[r2SCAN on r2SCAN+rVV10 geometries] pristine Ir(111), surface Ir atom (bonded to 9 Ir, and to O of the adsorbate; 0.1 Å above the adsorbate-free surface's top heavy atom; one of 4 alike) beside the adsorbed product of the step MoO2Cl2 → MoOCl2* + O*, surface coverage 0.98 nm⁻² (remark: the product may have lower forms): net Bader charge of the iridium atom in the ground state = 0.10 e, final-state partial charge on Ir from Bader analysis, including the charge of the core hole = -0.07 e, difference between the highest and lowest initial-state Ir 4f7/2 shifts of like atoms = 0.10 eV